According to DFT (r2SCAN), Ag3Ca3F18La2Sb (space group P3) has a calculated density of 5.35 g/cc, an energy relative to competing phases of 56 meV per atom and a cohesive energy Ec of 4.88 eV per atom.

At the DFT (r2SCAN) level, IrNb5 (space group Cmmm) shows a calculated band-gap energy of 0.0 eV.